Calculated properties

Calculations on orthorhombic NiGaSbS$_4$ in Pmc2$_1$ with r2SCAN+rVV10 yield a magnetic moment per atom of 0.00 Bohr magnetons per atom. Calculations on tetragonal Y$_2$PtSe$_4$ in P4$_2$/mnm with r2SCAN+rVV10 yield a magnetic moment per atom of 0.00 Bohr magnetons per atom. With GGA-PBEsol, we obtain for tetragonal Co$_4$Rh$_5$Be$_3$ in P4/mmm (remark: the magnetic order is undecided) a magnetic moment per atom of 0.00 Bohr magnetons per atom. With r²SCAN, we obtain for tetragonal B$_2$O$_2$S in I4$_1$ a magnetic moment per atom of 0.00 Bohr magnetons per atom. Calculations on rhombohedral ZrTiMn$_3$Ni in R3m with r²SCAN yield a magnetic moment per atom of 1.19 Bohr magnetons per atom. Calculations on PtInS4 in P-3 with r2SCAN+rVV10 yield a magnetic moment per atom of 0.00 Bohr magnetons per atom. Calculations on orthorhombic Pt$_4$CuSb$_3$ in Ibam with r2SCAN+rVV10 yield a magnetic moment per atom of 0.00 Bohr magnetons per atom. Calculations on pyrochlore TlTaO$_3$ with r²SCAN yield a magnetic moment per atom of 0.00 Bohr magnetons per atom. Calculations on NiRh2Sb3 in C2/m with r2SCAN+rVV10 yield a magnetic moment per atom of 0.00 Bohr magnetons per atom. Calculations on trigonal MnInO$_2$(BO$_3$) in P3 with r2SCAN+U yield a magnetic moment per atom of 0.00 Bohr magnetons per atom. With r2SCAN+rVV10, we obtain for Ti2O3(SO4) in C2/m a magnetic moment per atom of 0.00 Bohr magnetons per atom. With r²SCAN, we obtain for tetragonal Al$_2$MoO$_6$ in P4$_2$/mnm a magnetic moment per atom of 0.00 Bohr magnetons per atom.